Computed values

monoclinic ZnAg<sub>2</sub>GeS<sub>3</sub>Te (space group Cm) by DFT-r2SCAN → lowest optical phonon at the zone centre (negative if imaginary) 44.02 cm⁻¹